| Crystal | Symmetry | Functional | Remark | Enthalpy of mixing ΔH_mix from the Cmm2 end members TaNbW2O8 and TaNbW2S8 [meV atom⁻¹] |
|---|---|---|---|---|
| ordered Ta0.5Nb0.5WSO3 | #8 | r2SCAN | doubtful: the cell and its end members may not have kept one structure | 149.0 |